First-principles data

At the r²SCAN level, Sc2Hf4Ta2C7 (P-3m1) shows a maximum local moment m_max of 0.10 μB, a magnetic polarization J of 0.00 T, a magnitude of the spin polarization at the Fermi level of 0.00 % and a FM stabilisation energy against the most favourable competing order of -32 meV per magnetic atom.